{"formula": "PdHgO2", "sg": "P21/c", "xc": "PBEsol", "average distance from the Pd site to its 4 nearest neighbors [Å]": 2.000}